Computed values

[DFT-LDA] triclinic SnPbGe2Si2 in P-1 (remark: doubtful: it includes the strain energy of another functional's geometry): energy of mixing from SnGeSi and PbGeSi in the C2/m structure = 4.072 meV/atom